{"compound": "Al4NiPtAgCo", "space_group": "Pmm2", "system": "m/n superlattice, m = 2, n = 2", "method": "HSE06 hybrid DFT", "density of states N(E) averaged over approximately EF ± 0.4 eV [states/eV per atom]": 0.238}
{"compound": "PtFeNb2Ta2", "space_group": "Cmmm", "system": "m/n superlattice, m = 2, n = 2", "method": "TASK", "density of states N(E) averaged over approximately EF ± 0.4 eV [states/eV per atom]": 0.900}
{"compound": "Al3Tm", "space_group": "Pm-3m", "method": "LDA+U", "density of states N(E) averaged over approximately EF ± 0.4 eV [states/eV per atom]": 1.250, "spin polarization ratio near the Fermi energy [%]": -75.39, "maximum atom-resolved spin moment [μ_B]": 1.347}
{"compound": "Al3CuPt2", "space_group": "Cmmm", "method": "rMS-RPBEl", "density of states N(E) averaged over approximately EF ± 0.4 eV [states/eV per atom]": 0.233}
{"compound": "CoLaGe2Si", "space_group": "I4mm", "method": "WC", "density of states N(E) averaged over approximately EF ± 0.4 eV [states/eV per atom]": 0.387}
{"compound": "Zn4Rh3Ru3Cr2", "space_group": "Pmmm", "system": "m/n superlattice, m = 2, n = 2", "method": "r2SCAN meta-GGA", "density of states N(E) averaged over approximately EF ± 0.4 eV [states/eV per atom]": 0.760, "spin polarization ratio near the Fermi energy [%]": 29.67, "maximum atom-resolved spin moment [μ_B]": 2.599}
{"compound": "Mn2Ir5Rh5", "space_group": "Pmmm", "system": "1 + 1 superlattice", "method": "r2SCAN meta-GGA", "density of states N(E) averaged over approximately EF ± 0.4 eV [states/eV per atom]": 0.951, "spin polarization ratio near the Fermi energy [%]": 26.51, "maximum atom-resolved spin moment [μ_B]": 3.463}
{"compound": "IrCoW2", "space_group": "Pmma", "system": "m/n superlattice, m = 2, n = 2", "method": "r2SCAN meta-GGA", "density of states N(E) averaged over approximately EF ± 0.4 eV [states/eV per atom]": 0.744}
{"compound": "Zn2Ag4Ba2SiGe", "space_group": "Pmn21", "system": "m/n superlattice, m = 2, n = 2", "method": "HSE06 hybrid DFT", "density of states N(E) averaged over approximately EF ± 0.4 eV [states/eV per atom]": 0.293}
{"compound": "GaMnLa", "space_group": "P4/nmm", "method": "MVS", "density of states N(E) averaged over approximately EF ± 0.4 eV [states/eV per atom]": 0.663, "spin polarization ratio near the Fermi energy [%]": -18.83, "maximum atom-resolved spin moment [μ_B]": 3.713}
{"compound": "CVMo", "space_group": "P3m1", "system": "m/n superlattice, m = 1, n = 1", "method": "AM05", "density of states N(E) averaged over approximately EF ± 0.4 eV [states/eV per atom]": 0.481}
{"compound": "TaLuN2", "space_group": "P63/mmc", "method": "r2SCAN meta-GGA", "density of states N(E) averaged over approximately EF ± 0.4 eV [states/eV per atom]": 0.023}
{"compound": "TaS2 (tantalum disulfide)", "space_group": "R-3m", "method": "rev-vdW-DF2", "density of states N(E) averaged over approximately EF ± 0.4 eV [states/eV per atom]": 0.460}
{"compound": "Al2InY", "space_group": "P4/mmm", "method": "r2SCAN meta-GGA", "density of states N(E) averaged over approximately EF ± 0.4 eV [states/eV per atom]": 0.325}
{"compound": "BiSrHg4As", "space_group": "R3m", "system": "m/n superlattice, m = 1, n = 1", "method": "r2SCAN meta-GGA", "density of states N(E) averaged over approximately EF ± 0.4 eV [states/eV per atom]": 0.328}
{"compound": "Rh2VMn", "space_group": "P4/mmm", "system": "m/n superlattice, m = 1, n = 1", "method": "PBEsol+SOC", "remark": "not the ground state", "density of states N(E) averaged over approximately EF ± 0.4 eV [states/eV per atom]": 1.188, "maximum atom-resolved spin moment [μ_B]": 3.181, "maximum on-site orbital magnetic moment (absolute value) [μ_B]": 0.011}
{"compound": "HfCrCN", "space_group": "Pmma", "system": "m/n superlattice, m = 2, n = 2", "method": "DFT-LDA", "density of states N(E) averaged over approximately EF ± 0.4 eV [states/eV per atom]": 0.561, "spin polarization ratio near the Fermi energy [%]": 27.32, "maximum atom-resolved spin moment [μ_B]": 2.051}
{"compound": "Pt2Co8WMo", "space_group": "P-4m2", "system": "m/n superlattice, m = 1, n = 1", "method": "r²SCAN+rVV10", "remark": "doubtful", "density of states N(E) averaged over approximately EF ± 0.4 eV [states/eV per atom]": 0.895, "spin polarization ratio near the Fermi energy [%]": -46.39, "maximum atom-resolved spin moment [μ_B]": 1.826}
{"compound": "Sr2Ag2AsBi", "space_group": "P3m1", "method": "OFR2", "density of states N(E) averaged over approximately EF ± 0.4 eV [states/eV per atom]": 0.085}
{"compound": "Sc2C (discandium carbide)", "space_group": "P-3m1", "method": "r2SCAN meta-GGA", "density of states N(E) averaged over approximately EF ± 0.4 eV [states/eV per atom]": 0.739}
{"compound": "SnIn2ZnSr", "space_group": "I4mm", "method": "r2SCAN meta-GGA", "density of states N(E) averaged over approximately EF ± 0.4 eV [states/eV per atom]": 0.258}
{"compound": "WNbS4", "space_group": "R-3m", "system": "m/n superlattice, m = 2, n = 2", "method": "rev-vdW-DF2", "density of states N(E) averaged over approximately EF ± 0.4 eV [states/eV per atom]": 0.463}
{"compound": "Cu2Ag", "space_group": "Cmcm", "method": "r2SCAN meta-GGA", "density of states N(E) averaged over approximately EF ± 0.4 eV [states/eV per atom]": 0.271}
{"compound": "CuAuPtFe", "space_group": "I-4m2", "method": "PBEsol+SOC", "density of states N(E) averaged over approximately EF ± 0.4 eV [states/eV per atom]": 0.808, "maximum atom-resolved spin moment [μ_B]": 3.084, "maximum on-site orbital magnetic moment (absolute value) [μ_B]": 0.066}
{"compound": "Sr2RuNbO6", "space_group": "Fm-3m", "method": "DFT (PBEsol)", "density of states N(E) averaged over approximately EF ± 0.4 eV [states/eV per atom]": 0.333, "spin polarization ratio near the Fermi energy [%]": -34.24, "maximum atom-resolved spin moment [μ_B]": 0.695}
{"compound": "RuFeV2", "space_group": "Pmma", "system": "m/n superlattice, m = 2, n = 2", "method": "r2SCAN meta-GGA", "density of states N(E) averaged over approximately EF ± 0.4 eV [states/eV per atom]": 0.960, "spin polarization ratio near the Fermi energy [%]": 22.81, "maximum atom-resolved spin moment [μ_B]": 2.000}
{"compound": "W6SnPb", "space_group": "F4132", "system": "2 + 2 superlattice", "method": "DFT (PBEsol)", "density of states N(E) averaged over approximately EF ± 0.4 eV [states/eV per atom]": 0.509}
{"compound": "NbTiC", "space_group": "P-3m1", "system": "m/n superlattice, m = 4, n = 4", "method": "HSE06 hybrid DFT", "density of states N(E) averaged over approximately EF ± 0.4 eV [states/eV per atom]": 0.472}
{"compound": "RhCo2Ti", "space_group": "P4/mmm", "method": "DFT-LDA", "density of states N(E) averaged over approximately EF ± 0.4 eV [states/eV per atom]": 1.234}
{"compound": "Pd4Ni3Mo", "space_group": "P-4m2", "method": "DFT (PBEsol)", "density of states N(E) averaged over approximately EF ± 0.4 eV [states/eV per atom]": 1.290}
{"compound": "GaNi4Sr2Ge", "space_group": "P21/m", "system": "m/n superlattice, m = 2, n = 2", "method": "DFT (PBEsol)", "remark": "doubtful: the average over energy may be far from the value at the Fermi level itself, and can even change the other way", "density of states N(E) averaged over approximately EF ± 0.4 eV [states/eV per atom]": 0.490}
{"compound": "cubic NbSrO3", "method": "DFT (PBEsol)", "density of states N(E) averaged over approximately EF ± 0.4 eV [states/eV per atom]": 0.237}